DFT results

| Formula | Space group | System | Theory | Remark | Result | expt. |
|---|---|---|---|---|---|---|
| Pt₄In₃Al | I4/mmm | - | optPBE-vdW | - | E_form -0.5 eV/atom | - |
| MgCd₂Zn₃S₆ | P3m1 | +1% biaxial strain in the (11-20) plane | HSE06 | - | CBM effective mass 0.20 mₑ | - |
| ZrMoSn₂S₈ | C2/m | +2.4% uniaxial strain along [100] | r2SCAN | - | unit cell dimension a 12.92 angstrom; lattice constant b 7.346 angstrom; cell length c 7.140 angstrom; crystal density 3.999 g cm⁻³; average nearest-neighbour interatomic distance 2.497 angstrom; shortest Mo nearest-neighbour distance 2.435 angstrom | - |
| HfTi₂Cr₂N₅ | R3m | +0.8% biaxial strain in the (0001) plane | HSE06 | - | mean atomic volume 10 Å^3/atom | - |
| W₃CrO₁₂ | Cm | at 15 GPa | rev-vdW-DF2 | - | mean atomic volume 13 Å^3/atom | - |
| HfRh | Pmma | - | r2SCAN+SOC | doubtful: it includes the strain energy of another functional's geometry | E_form -0.9 eV/atom | HfRh (phase not stated): formation enthalpy = -191.6 kJ/mol, or -0.9929 eV/atom (calorimeter at 1400 K, high-temperature mixing calorimetry) |
| Be₄MgTe₅ | I4̄m2 | - | HSE06 | - | energy at which optical absorption first reaches 10 per micrometre 4.222 eV; reflectance at 589 nm 20.61 %; refractive index at 589 nm 2.663; imaginary part of the refractive index at 589 nm 0.000; refractive index at 193 nm 2.185; imaginary part of the refractive index at 193 nm 3.147 | - |
| Ta₂Nb₄As₃P₃ | Cm | - | PBEsol | - | mean atomic volume 16 Å^3/atom | - |
| WAl₂ | I4/mmm | - | PBEsol | - | mean atomic volume 15 Å^3/atom | - |
| Heusler VCo₂Si | - | - | LDA | doubtful | E_form -0.5 eV/atom | - |
| SrPt₂O₆ | P3̄1m | - | PET-OMat-S (machine-learned potential) | - | Voigt–Reuss–Hill shear modulus 34.11 GPa; Hill Young's modulus EH 90.79 GPa; second-order elastic constant C11 173.0 GPa; second-order elastic constant C12 100.4 GPa; second-order elastic constant C13 60.80 GPa; second-order elastic constant C33 88.99 GPa | - |
| NbCu₂Al | Fm3̄m | - | PET-OMat-S (machine-learned potential) | - | bulk modulus 148 GPa | - |
| CuInSnTe₄ | I4̄ | - | evGW0@r2SCAN | - | theoretical band gap 1.0 eV | - |
| TaNb₃As₂P₂ | C2 | +1.5% biaxial strain in the (001) plane | r2SCAN | - | mean atomic volume 17 Å^3/atom | - |
| ScFeGe | I4/mmm | spins alternating (001) planes | PBEsol | - | unit cell dimension a 3.872 angstrom; cell length c 12.57 angstrom; crystal density 6.114 g cm⁻³; average nearest-neighbour interatomic distance 2.519 angstrom | - |
| Pb₂CoSbO₆ | Fm3̄m | - | PET-OMat-S (machine-learned potential) | without LO-TO splitting | ω_max(Γ) 704 cm-1 | - |
| CaZnPH | R3̄m | - | PBEsol | - | directionally averaged hole effective mass (harmonic mean) 0.264 mₑ; Voigt–Reuss–Hill shear modulus 49.94 GPa; Hill Young's modulus EH 119.7 GPa; second-order elastic constant C11 147.8 GPa; second-order elastic constant C12 39.27 GPa | - |
| Ge5Si5C4 | R3m | - | rMS-RPBEl | - | N(E) within ~0.4 eV of EF 0.149 states/eV per atom | - |
| Hg₄MnSe₄Te | I4̄ | - | PBEsol | - | crystal density 7.500 g cm⁻³; average nearest-neighbour interatomic distance 2.587 angstrom; unit cell dimension a 9.691 angstrom; cell length c 6.133 angstrom; average distance from the Hg site to its 4 nearest neighbors 2.702 angstrom | - |
| Pb₂CdSnSe₄ | Cmmm | - | r2SCAN | - | E_form -0.6 eV/atom | - |
| Cs₂Rb₂HgSb₂ | R3̄m | -2% biaxial strain in the (0001) plane | HSE06 | - | theoretical minimum direct band gap 1.461 eV; directionally averaged hole effective mass (harmonic mean) 1.175 mₑ; E_strain 3.157 meV/atom; average in-plane stress (tensile positive) -0.468 GPa | - |
| Mg2STe | Cm | - | HSE06 | - | E_form -1.2 eV/atom | - |
| Zn₃Al₂S₅Se | R3 | - | LDA | doubtful: it includes the strain energy of another functional's geometry | E_form -1.0 eV/atom | - |
| rhombohedral bismuth triselenide | R3̄m | +0.5% uniaxial strain along [11-20] | LDA | - | theoretical minimum direct band gap 0.344 eV | unstrained Bi2Se3 (tetradymite, R-3m): band gap = 0.27 eV (298 K) |